{"formula": "hydroxylated α-Al2O3(1-102), with 4.1 terminal OH and 4.1 bridging OH per nm²", "case": "S atom (in SH; bonded to H, and to Al of the surface; accepting an H bond from O) of reacted H2S (split into SH (on Al) and H (on O)), coverage 0.82 per nm²", "xc": "PBEsol ΔSCF on r2SCAN+rVV10 geometries", "remark": "its lab check passed, but had no case like this; other products may be lower", "binding energy Eb of the sulfur 2p3/2 level with respect to the vacuum level of the surface without adsorbates (calibrated to one measured line) [eV]": 166.71}
{"formula": "Al2SiO5 on GaN(0001)", "case": "added S atom (bonded to 3 Ga at 2.23 to 2.26 Å; 0.6 Å into the GaN from the interface at the N face (000-1) of GaN) at an N dangling bond (backed by three Ga) with S in place of the N (charge +1; spin moment 1 μB; 0.6 Å into the GaN from the interface at the N face (000-1) of GaN) in a stack", "xc": "r2SCAN ΔSCF on HSE06 geometries", "remark": "atoms' shifts narrowly missed their lab check; one small model of the interface; the mean of any spin-split line; its carriers may lie in a trap of the stack's own", "S 2p3/2 core-level energy below the GaN valence band maximum, with one-point calibration to experiment [eV]": 160.93}
{"formula": "SiO₂ on the polar planes of GaN", "case": "added S atom (bonded to 3 Ga at 2.22 to 2.25 Å; 0.4 Å into the GaN from the interface at the N face (000-1) of GaN) at an N dangling bond (backed by three Ga) with S in place of the N (charge 0; 0.4 Å into the GaN from the interface at the N face (000-1) of GaN) in a stack", "xc": "r2SCAN ΔSCF on HSE06 geometries", "remark": "atoms' shifts narrowly missed their lab check; one small model of the interface", "S 2p3/2 core-level energy below the GaN valence band maximum, with one-point calibration to experiment [eV]": 160.58}
{"formula": "α-cristobalite SiO2(101) with 4.9 single silanols per nm²", "case": "S atom (in C8H21HfN2S; bonded to H and Hf; accepting an H bond from O) of the adsorbed product of the step O-Hf(NEt2)3* + H2S → O-Hf(NEt2)2(SH)* + HNEt2 (earlier: Hf(NEt2)4 binds at O-H and loses NEt2 as HNEt2), coverage 0.61 per nm²", "xc": "PBEsol ΔSCF on r2SCAN+rVV10 geometries", "remark": "its lab check passed, but had no case like this; the product may have lower forms", "binding energy Eb of the sulfur 2p3/2 level with respect to the vacuum level of the surface without adsorbates (calibrated to one measured line) [eV]": 167.47}